orthorhombic Cu2GeSe3 [Imm2], (010) surface, 11.9 Å film by DFT-PBEsol (remark: doubtful) → density of states N(E) averaged over approximately E_F ± 0.2 eV 0.163 states/eV per atom